{"compound": "dried amorphous SiO2, with strained, exposed Si and 1.4 free OH per nm²", "system": "reaction O-H* + Si2Cl6 → O-Si(SiCl3)Cl2* + HCl (first ligand exchange; SiCl3 = trichlorosilyl), 1.45 nm² supercell", "method": "RPBE//r2SCAN+rVV10", "remark": "r2SCAN+rVV10 missed its lab check on barriers; includes a rearrangement after desorption; may bind too strongly, as part of the slab is held; one patch of a glass that a learned potential made", "overall barrier (largest rise from any state to a later one, desorption included) [eV]": 1.58}
{"compound": "F diffusing inward at the Si-terminated C49-TiSi2(021) surface", "system": "axes a < c < b, 1.2 F atoms/nm², from its most stable site up to 2.37 Å deep to that 2.37 to 4.73 Å deep", "method": "r2SCAN+rVV10 on rescaled rev-vdW-DF2 geometries", "remark": "not checked against measurements; the real surface would probably be partly covered by its own adatoms; a host atom moved far off its site; metastable, as a structure with a displaced host atom lies lower; a lower route may have been missed", "overall barrier (without zero-point energy) [eV]": 1.09}
{"compound": "hydroxyl-covered β-Ga2O3(010) surface bearing 5.8 terminal and 5.8 bridging OH groups nm⁻²", "system": "reaction O-H* + SnBr4 → O-SnBr3* + HBr (first ligand exchange), 1.37 nm² surface cell", "method": "ωB97M-V//r2SCAN+rVV10", "remark": "r2SCAN+rVV10 missed its lab check on barriers; a higher saddle may lie on the way; a lower path may exist; the path ends above the lowest product, and the step's own rise may be far lower", "overall barrier (largest rise from any state to a later one, desorption included) [eV]": 1.65}
{"compound": "hydroxylated wurtzite ZnO(0001), OH_br density = 5.6 nm⁻² (br = bridging)", "system": "reaction O-H* + SnBr4 → O-SnBr3* + HBr (first ligand exchange), 1.08 nm² surface cell", "method": "ωB97M-V//r2SCAN+rVV10", "remark": "r2SCAN+rVV10 missed its lab check on barriers; a higher saddle may lie on the way; the path ends above the lowest product, and the step's own rise may be far lower; the polar slab has an unscreened field; the saddle covers only a later part of the step; the saddle may be that of another motion", "overall barrier (largest rise from any state to a later one, desorption included) [eV]": 2.74}
{"compound": "outward diffusion of H at the Si/Ti-terminated TiSi(210) surface", "system": "axes b < c < a, the most weakly bound atom of an adsorbed layer of 10.3 H atoms/nm² (10 per cell), with the others left on the surface, from its most stable site up to 2.15 Å deep to that on the surface", "method": "rev-vdW-DF2", "remark": "not checked against measurements; the saddle leads to a state with another adatom moved", "overall barrier (without zero-point energy) [eV]": 0.62, "zero-point correction to the barrier [eV]": 0, "rate prefactor (300 °C) [s⁻¹]": 9.8e+12}
{"compound": "α-Al2O3(0001) hydroxylated to 15.3 bridging OH/nm²", "system": "reaction O-H* + O-Ga(OH)2* → (O)2Ga(OH)* + H2O (condensation; following O-H* + GaMe3 → O-GaMe2* + CH4 and then O-GaMe2* + H2O → O-GaMe(OH)* + CH4 and then O-GaMe(OH)* + H2O → O-Ga(OH)2* + CH4; the grafted Ga is bonded to one O and one OH of the surface), 1.37 nm² supercell", "method": "r2SCAN+rVV10", "remark": "not checked against measurements; the path ends above the lowest product, and the step's own rise may be far lower", "overall barrier (largest rise from any state to a later one, desorption included) [eV]": 1.27}
{"compound": "amorphous AlOF", "system": "ligand transfer F* + SiHCl(CH3)2 → Cl* + SiHF(CH3)2, which hands Cl to a top Al atom (originally bonded to 4 F and 2 O), 1.39 nm² cell", "method": "RPBE//r2SCAN+rVV10", "remark": "r2SCAN+rVV10 missed its lab check on barriers; a more strongly bound state lies off this path; one site of one small amorphous model; the starting site has a lower form", "overall barrier (largest rise from any state to a later one, desorption included) [eV]": 1.58}
{"compound": "C out-diffusion at the ferromagnetic Co(0001) surface", "system": "2.1 C atoms/nm², from the lowest-energy site at a depth of 2.15–4.3 Å to the lowest-energy site within 2.15 Å below the surface", "method": "rev-vdW-DF2", "remark": "this method missed its lab check; a lower route may have been missed", "overall barrier (without zero-point energy) [eV]": 1.83, "zero-point correction to the barrier [eV]": -0.03, "rate prefactor (300 °C) [s⁻¹]": 8.6e+12}
{"compound": "migration of the B atom deeper into Ru at its (10-11) surface", "system": "1.5 B/nm², most stable surface site → most stable subsurface site within the top 2.15 Å", "method": "r2SCAN+rVV10 on rescaled rev-vdW-DF2 geometries", "remark": "not checked against measurements", "overall barrier (without zero-point energy) [eV]": 1.92}
{"compound": "fluorinated bixbyite Y2O3(111) at 9.3 F/nm²", "system": "etch step *YF2 + *O + HF(g) + HF(g) → *YF2-F + *O-H + HF(g) (HF splitting its H-F bond over YF2 and O, with a second HF as the proton's relay), Y site with starting neighbours O 2.20, O 2.22, O 2.28, O 2.33, F 2.29, F 2.38 Å, cell area 1.94 nm²", "method": "HSE06-D3(BJ)//r2SCAN+rVV10", "remark": "not checked against measurements; no saddle was found; the barrier from the intact adsorbed state is unknown; the surface has many forms, and lower ones may exist", "overall barrier (largest rise from any state to a later one, desorption included) [eV]": 0.78}
{"compound": "HfF4(100) with a single HfF4 unit added", "system": "ligand transfer F* + Sn(acac)2 → acac* + SnF(acac), which hands acac to the added Hf atom (originally bonded to 6 F), 1.52 nm² surface cell", "method": "HSE06-D3(BJ)//r2SCAN+rVV10", "remark": "r2SCAN+rVV10 missed its lab check on barriers; a lower path may exist; a more strongly bound state lies off this path", "overall barrier (largest rise from any state to a later one, desorption included) [eV]": 1.40}
{"compound": "hydroxylated monoclinic HfO2(001), with 7.6 bridging OH per nm²", "system": "reaction O-H* + O-Ta(NtBu)(NEt2)2* → (O)2Ta(NtBu)(NEt2)* + HNEt2 (later ligand exchange; following O-H* + Ta(NtBu)(NEt2)3 → O-Ta(NtBu)(NEt2)2* + HNEt2; the grafted Ta is bonded to two O and one OH of the surface), 1.06 nm² cell", "method": "r2SCAN+rVV10", "remark": "this method missed its lab check on barriers; the path ends above the lowest product, and the step's own rise may be far lower", "overall barrier (largest rise from any state to a later one, desorption included) [eV]": 1.74}
{"compound": "inward O diffusion step at the RuAl(110) surface terminated by Al and Ru", "system": "most weakly bound atom of a 5.3 atoms/nm² O adlayer (4 per cell), the rest remaining adsorbed, from its most stable subsurface site within 2.15 Å of the surface to its most stable site at a depth of 2.15–4.3 Å", "method": "rev-vdW-DF2", "remark": "not checked against measurements", "overall barrier (without zero-point energy) [eV]": 1.73, "zero-point correction to the barrier [eV]": -0.01, "rate prefactor (300 °C) [s⁻¹]": 4.9e+12}
{"compound": "outward diffusion of H at the Mo(100) surface", "system": "the most weakly bound atom of an adsorbed layer of 15.1 H atoms/nm² (12 per cell), with the others left on the surface, from its most stable site up to 2.15 Å deep to that on the surface", "method": "RPBE on rescaled rev-vdW-DF2 geometries", "remark": "not checked against measurements", "overall barrier (without zero-point energy) [eV]": 0.16}
{"compound": "migration of the F atom deeper into Rh at its (111) surface", "system": "the most weakly bound atom of an adsorbed layer of 5.3 F atoms/nm² (3 per cell), with the others left on the surface, from its most stable site on the surface to that 2.15 to 4.3 Å deep", "method": "r2SCAN+rVV10 on rescaled rev-vdW-DF2 geometries", "remark": "not checked against measurements; the slab may have a lower magnetic state; a lower route may have been missed", "overall barrier (without zero-point energy) [eV]": 5.89}
{"compound": "outward migration of chlorine at the aluminum-terminated θ-CuAl2(001) surface", "system": "1.4 Cl atoms/nm², from the lowest-energy site at a depth of 2.15–5 Å to the lowest-energy site within 2.15 Å below the surface", "method": "RPBE on rescaled rev-vdW-DF2 geometries", "remark": "not checked against measurements; metastable, as a structure with a displaced host atom lies lower", "overall barrier (without zero-point energy) [eV]": 0.63}
{"compound": "hydroxylated In2O3(111) (bixbyite) with 3.4 μ-OH per nm²", "system": "reaction O-H* + SiH2Cl2 → O-SiH2Cl* + HCl (first ligand exchange), 1.78 nm² supercell", "method": "RPBE//r2SCAN+rVV10", "remark": "r2SCAN+rVV10 missed its lab check on barriers; a higher saddle may lie on the way; other bonds change too; the saddle covers only part of the step", "overall barrier (largest rise from any state to a later one, desorption included) [eV]": 0.74}
{"compound": "outward diffusion of F at the Si/Ti-terminated Ti5Si3(0001) surface", "system": "the most weakly bound atom of an adsorbed layer of 4.2 F atoms/nm² (2 per cell), with the others left on the surface, from its most stable site 2.15 to 4.3 Å deep to that up to 2.15 Å deep", "method": "rev-vdW-DF2", "remark": "not checked against measurements", "overall barrier (without zero-point energy) [eV]": 2.20, "zero-point correction to the barrier [eV]": 0, "rate prefactor (300 °C) [s⁻¹]": 3.1e+12}
{"compound": "LaF3(0001)", "system": "ligand transfer F* + BBr3 → Br* + BFBr2, which hands Br to a top La atom (originally bonded to 9 F), 1.33 nm² cell", "method": "r2SCAN+rVV10", "remark": "this method missed its lab check on barriers; a lower path may exist; a more strongly bound state lies off this path", "overall barrier (largest rise from any state to a later one, desorption included) [eV]": 1.28}